{"compound": "ScN", "space_group": "Fm-3m", "system": "in shear on (111) along [11-2], other stresses relaxed", "method": "DFT (r2SCAN)", "bond distance r_Sc–N (bond with the largest elongation, shear strain 0%) [angstrom]": 2.249, "bond distance r_Sc–N (bond with the largest elongation, shear strain 1.4%) [angstrom]": 2.257, "bond distance r_Sc–N (bond with the largest elongation, shear strain 3.5%) [angstrom]": 2.269, "bond distance r_Sc–N (bond with the largest elongation, shear strain 7%) [angstrom]": 2.293}